Simulation summary

compound, space group, functional, mean distance from the S site to its 6 nearest neighbours [Å]
Sn2Ge3S5, "C2/m, No. 12", DFT (PBE), 2.808